DFT results

We ran r2SCAN molecular dynamics on the recoil ejection of GaF2 from the surface of OH-terminated a-InGaZnO4, reconstructed, then dosed with HF at 6.9 nm⁻² (1.16 nm² cell, 0 K, one simulation of a 11.92 eV kick along the outward normal to the whole GaF2 unit, which is anchored by 2 Ga-O bonds and whose Ga sits 1.08 Å below the top atom) (remark: a learned potential made the glass) and found that its normal component of the GaF2 kinetic energy after 11.8 fs is 10.34 eV, its normal component of the GaF2 kinetic energy after 23.8 fs is 7.87 eV, its normal component of the GaF2 kinetic energy after 38.8 fs is 5.26 eV, its normal component of the GaF2 kinetic energy after 56.8 fs is 3.09 eV, its normal component of the GaF2 kinetic energy after 82.3 fs is 1.59 eV and its normal component of the GaF2 kinetic energy after 113.8 fs is 1.15 eV.